CrMoN₂ (space group P3m1), neutral V_N center (site 1 of 4), 32-atom cell by GGA-PBEsol → near-Fermi-level density of states (DOS, window half-width ≈ 0.4 eV) 0.545 states/eV per atom
Ba₂IrO₄ (space group I4/mmm), neutral Oᵢ center, 35-atom cell by GGA-PBE → near-Fermi-level density of states (DOS, window half-width ≈ 0.4 eV) 0.595 states/eV per atom
VNbS₄ (space group P6̄m2), Ti_V center, 1 in 4 by vdW-DF-C09 → near-Fermi-level density of states (DOS, window half-width ≈ 0.4 eV) 0.590 states/eV per atom, spin polarisation of the electronic states near the Fermi level 5.87 %, net μ_spin per cell 2.976 μB, highest spin moment of any atom 0.861 μB
MgGa₃ (space group P6₃/mmc), Al_Mg center, 1 in 6 by AM05 (remark: doubtful) → near-Fermi-level density of states (DOS, window half-width ≈ 0.4 eV) 0.433 states/eV per atom
Ca₂Cu₃O₅ (space group Immm) by GGA-PBEsol (remark: doubtful) → near-Fermi-level density of states (DOS, window half-width ≈ 0.4 eV) 0.412 states/eV per atom
TiPtSe₄ (space group P3̄m1), neutral V_Pt center, 24-atom cell by rev-vdW-DF2 → near-Fermi-level density of states (DOS, window half-width ≈ 0.4 eV) 0.451 states/eV per atom
Ag₃AsS₄ (space group P4̄3m), neutral As_S center, 32-atom cell by DFT-LDA (remark: doubtful) → near-Fermi-level density of states (DOS, window half-width ≈ 0.4 eV) 0.254 states/eV per atom
ordered Ta₀.₅Nb₀.₅C (space group P6̄m2) by GGA-PBE → near-Fermi-level density of states (DOS, window half-width ≈ 0.4 eV) 0.403 states/eV per atom
TaMoSe₃Te (space group P3m1), P_Te center, 1 in 4 by DFT-LDA → near-Fermi-level density of states (DOS, window half-width ≈ 0.4 eV) 0.441 states/eV per atom
AuSb2 (space group Pa-3), As substituting for Sb, 1 in 16 by GGA-PBEsol → near-Fermi-level density of states (DOS, window half-width ≈ 0.4 eV) 0.403 states/eV per atom
TaMoS2Se2 (space group P-6m2), P substituting for S, 1 in 8 by r²SCAN+D3(BJ) → near-Fermi-level density of states (DOS, window half-width ≈ 0.4 eV) 0.367 states/eV per atom
Sn2GeSi (space group P3m1) by r²SCAN → near-Fermi-level density of states (DOS, window half-width ≈ 0.4 eV) 0.121 states/eV per atom
NbW₃Se₈ (space group Pmm2), neutral V_Se center (site 1 of 4), 24-atom cell by GFN1-xTB (tight binding) → near-Fermi-level density of states (DOS, window half-width ≈ 0.4 eV) 0.192 states/eV per atom
GeSi3C6 (space group Cm) by GFN1-xTB (tight binding) → near-Fermi-level density of states (DOS, window half-width ≈ 0.4 eV) 0.181 states/eV per atom
beta-MoB₂ by GGA-PBE → near-Fermi-level density of states (DOS, window half-width ≈ 0.4 eV) 0.299 states/eV per atom
ordered HfS₀.₅SeTe₀.₅ (space group P3m1), under +1.2% of biaxial strain in the (0001) plane (on the ordered crystal's own axes) by PBE+D3(BJ) → near-Fermi-level density of states (DOS, window half-width ≈ 0.4 eV) 0.169 states/eV per atom